monoclinic indium gallium sulfide (In7GaS8) in Pm, indium-site silicon (site 5 of 5), dopant: Si, 14.3% / DFT-HSE06 / computed largest energy gap near the Fermi level: 1.058 eV / computed energy of the lowest unoccupied state relative to the highest occupied state: 0.000 eV